Calculated properties

| compound | space group | case | method | formation energy [eV atom⁻¹] |
|---|---|---|---|---|
| Pt2RhNi3 | P2/m, no. 10 | - | r2SCAN meta-GGA | -0.07 |
| IrCs20As3S16F8 | Cm, no. 8 | - | r2SCAN meta-GGA | -1.58 |
| TcSn2Zr12SiO32 | C2, no. 5 | - | r2SCAN meta-GGA | -3.27 |
| MoCaBa2O6 | I4/m, no. 87 | - | r²SCAN+rVV10 | -3.02 |
| K4Ta2Se9 | Pc | - | SCAN | -1.02 |
| Zn8Ir8Os8V2Ta6H | P1, no. 1 | spin-paired calculation | r2SCAN meta-GGA | -0.38 |
| OsMo2B2 | P4/mbm, no. 127 | - | r2SCAN meta-GGA | -0.26 |
| TlIr8W | Cmcm, no. 63 | - | r2SCAN meta-GGA | -0.10 |
| Ti2SrRa2O7 | I4/mmm, no. 139 | - | r2SCAN meta-GGA | -3.26 |
| SnGa4O8 | C2/m, no. 12 | - | HSE06 hybrid DFT | -1.89 |
| SnCrAsO6 | P42nm, no. 102 | - | HSE06 hybrid DFT | -1.67 |
| Al2W6C5 | P63/mmc, no. 194 | - | r2SCAN meta-GGA | -0.12 |
| Li2Sr2ScAlN4 | P21 | - | r2SCAN meta-GGA | -1.14 |
| Sc5CoGa2 | Pbam | - | r2SCAN meta-GGA | -0.45 |
| NbZr2N3 | I4/mmm, no. 139 | - | r2SCAN meta-GGA | -1.66 |
| Mo3Sr2O8 | R3m, no. 160 | - | HSE06 hybrid DFT | -2.29 |
| Ru6PdPt6Cu3Au5 | Cm | - | r2SCAN meta-GGA | -0.02 |
| PtK2 | I4/mcm, no. 140 | - | r²SCAN+rVV10 | 0.03 |
| NbKTe2 | P63/mmc, no. 194 | - | r2SCAN meta-GGA | -0.79 |
| MoScBaKO6 | P42/mmc, no. 131 | - | r2SCAN meta-GGA | -2.87 |
| TiScN2 | Fd-3m, no. 227 | - | r2SCAN meta-GGA | -2.07 |
| HfVS3 | C2/m | - | r2SCAN meta-GGA | -1.59 |
| GaCl | Cmcm | - | optB86b-vdW | -0.88 |
| MoLaO5 | P-1, no. 2 | - | r²SCAN+U | -2.58 |
| ZnTi2Sb3 | Fmm2, no. 42 | - | r2SCAN meta-GGA | -0.19 |
| Hf4Bi4BaRb6O18 | P2/m, no. 10 | - | DFT (PBEsol) | -2.25 |
| Al3Na4Ge3HO12 | P-43n, no. 218 | - | r2SCAN meta-GGA | -2.26 |
| Ni2BaAsP | I4mm, no. 107 | - | r2SCAN meta-GGA | -0.81 |
| Sc4Be3La6Si3O24 | I-43d, no. 220 | - | HSE06 hybrid DFT | -3.35 |
| Ac2BaGeSe2 | P-3m1, no. 164 | - | r²SCAN+rVV10 | -1.87 |
| VTaO4 | I41md, no. 109 | - | r²SCAN+rVV10 | -2.99 |
| RbSiH2F3 | R3m, no. 160 | - | r²SCAN+rVV10 | -2.19 |